Calculated properties

Crystal & Space group & System & Functional & Remark & Result \\
\hline
SiO$_{2}$ (amorphous, densified) & - & reaction Si-O + NH3 → Si-NH2 + H-O of one molecule with one Si-O bond, at one 1.62 Å bond picked as typical, with the attacked Si bonded to 4 O, and the leaving O to 2 Si at an angle of 137° to the bond & rev-vdW-DF2 on r2SCAN+rVV10 geometries & the same calculation in r2SCAN+rVV10 missed its lab check on reaction energies; the glass is a bond-switching model; other bonds change too; the attacked bond doesn't fully break & Δ$_{r}$E relative to the infinitely separated molecule and glass, negative if exoergic 1.38 eV \\
isolated Ir adatom on Hf(0001) & - & - & PBEsol & - & nearest-neighbor Hf distance at the lowest-energy site 2.50 angstrom; h$_{ad}$ at the global-minimum site (zero at the clean surface's outermost atom) 1.77 angstrom; unsigned Hirshfeld spin moment of the adatom in its ground-state adsorption site 0.00 μB; energy cost of moving from the fcc to the hcp hollow 0.400 eV \\
a-InZnO (In:Zn = 1:5) & - & H atom (of a hydroxyl; nearest O at 1.011 and 1.58 Å; its O has Zn at 2.03 Å (which has 4 O), In at 2.24 Å (6 O), In at 2.26 Å (5 O)) at interstitial H (charge +1; as a hydroxyl; nearest metals Zn at 2.3 Å, Zn at 2.4 Å, In at 2.5 Å, In at 2.7 Å and Zn at 2.9 Å) & HSE06 on r2SCAN geometries & such values missed their lab check, which had only other elements; a learned potential made the glass & ²H C_Q 0.166 MHz; asymmetry parameter of the nuclear quadrupole interaction 0.06 \\
monoclinic hafnium oxide & P2$_{1}$/c, No. 14 & Si-vacancy pair (Si$_\text{Hf}$–V$_\text{O}$), on the O site with 3 Hf neighbours at a mean 2.08 Å, net spin 1 μB at charge +1 and 0 μB at charge 0, in a metastable form at charge +1 & HSE06 & one charge is never the lowest (negative U); such values missed their lab check & relaxation energy in charge state +1, from the equilibrium geometry of charge state 0 1.48 eV; dimensionless Huang–Rhys coupling constant S for the defect relaxing in charge state +1 from its charge 0 geometry 47; effective harmonic phonon energy of the q = +1 potential energy curve in the +1/0 configuration coordinate diagram 27 meV; relaxation energy in charge state 0, from the equilibrium geometry of charge state +1 1.52 eV; dimensionless Huang–Rhys coupling constant S for the defect relaxing in charge state 0 from its charge +1 geometry 41; effective harmonic phonon energy of the q = 0 potential energy curve in the +1/0 configuration coordinate diagram 33 meV \\
Co(CO)3(NO) adsorbed on Co/Si-terminated CoSi(100) precovered with 13.7 Si per nm² & - & 1.17 nm² cell & optB88-vdW//rev-vdW-DF2 & the same calculation in rev-vdW-DF2 missed its lab check on clean surfaces; an adsorbed state may be short-lived; a pose with a barely broken bond is lower; it may split as it lands; the clean surface was searched harder than the layer & ΔΔE_ads vs. clean surface (positive = weaker binding) 0.09 eV \\
CH3OH adsorbed on Mo(321) precovered with 2.4 (Cp) per nm² & - & 1.67 nm² cell & optB88-vdW//rev-vdW-DF2 & the same calculation in rev-vdW-DF2 missed its lab check on clean surfaces; the layer has a lower arrangement that the search missed & chemisorption or physisorption energy (negative if bound) -0.68 eV \\
HCOOH(ads) → HCOO(ads) + H(ads) on chd-precovered (1.9 nm⁻²) Ru(0001) & - & 1.59 nm² cell, chd: 1,3-cyclohexadiene & harmonic transition-state theory on RPBE//rev-vdW-DF2 & - & log10 k$_{fwd}$ (s⁻¹) at 200 °C 11.9; log10 k$_{fwd}$ (s⁻¹) at 300 °C 12.1; log10 k$_{fwd}$ (s⁻¹) at 400 °C 12.3; base-10 logarithm of the per-site reverse rate constant in s⁻¹ at 300 °C and unit coverages 2.9 \\
hexagonal niobium disilicide & P6$_{2}$22, No. 180 & Ir in an interstitial position (Ir$_\text{i}$) & optB86b-vdW on r2SCAN geometries & not checked against measurements & Ir defect formation energy (reference: elemental bulk Ir) 2.20 eV \\
cobalt interstitial in amorphous GeSe & - & charge +1, Fermi level at mid-gap, mean over cells' lowest sites & DD-PBE0 on r2SCAN geometries & not checked against measurements; a learned potential made the glass; charge or spin leaves the guest in some cells & solution energy with a gas-phase Co atom as reference -4.25 eV \\
monoclinic HfO$_{2}$(010) film with W(110) top and bottom electrodes and 5.6 × 10¹⁴ cm⁻² of extra oxygen & - & O atom (bonded to 2 W at 2.04 to 2.11 Å and 1 Hf at 2.05 Å; 3.6 Å from the defect's centre; 1.6 Å into the monoclinic HfO2(010) from the electrode's outer plane) at H on O's site (1.8 Å into the monoclinic HfO2(010) from the electrode's outer plane) in a stack & r2SCAN ΔSCF & atoms' shifts narrowly missed their lab check; one small model of the interface; includes a wider rearrangement of the stack & change in the same atom's O 1s binding energy on introducing the defect -1.07 eV \\
Si(C$_{6}$H$_{5}$)(OH)$_{2}$-OSiH$_{3}$ + F⁻ Si-O bond-cleavage step in water, on a cluster model of a low-κ film or silane monolayer & - & 3 further explicit waters, etchant at 1 mol/L, associative path & ωB97M-V/SMD//B3LYP-D4 & this method missed its lab check & electronic energy of the entrance-channel complex relative to the separated-reactant asymptote -68.4 kJ mol⁻¹; relative electronic energy of TS1 (Si–F bond forming, separated reactants = 0) -48.8 kJ mol⁻¹; adduct-intermediate electronic energy measured from the reactants at infinite separation -53.3 kJ mol⁻¹; electronic energy of the silicon–oxygen bond cleavage transition state (TS2) referenced to the infinitely separated reactants -25.1 kJ mol⁻¹; ΔE$_{elec}$ of the product complex vs. separated reactants -46.7 kJ mol⁻¹ \\
alpha-SnO & P4/nmm & interstitial Mo & HSE06 & an unsure finite-size correction; a lower state may be missing; less sure for a partly filled d or f shell; a charge may not be stable; this method missed its lab check & (+2/+1) defect level above the top of the valence band 0.06 eV; (+2/+1) defect level below the bottom of the conduction band 0.27 eV \\